Computed values

hydroxylated α-cristobalite SiO2(101) (single silanols, 4.9 OH/nm²), band of the O-H stretch of weakly hydrogen-bonded OH bonded to Si (mixed with the O-H stretch of hydrogen-bonded OH bonded to Hf; one mode per cell) at the reacting site after the step O-HfBr3* + H2O → O-HfBr2(OH)* + HBr (earlier: HfBr4 binds at O-H and loses Br as HBr), cell covering 1.6 square nanometres by GGA-PBEsol (remark: such values missed their lab check in r2SCAN+rVV10; the product may have lower forms) → harmonic frequency ω 3440 cm-1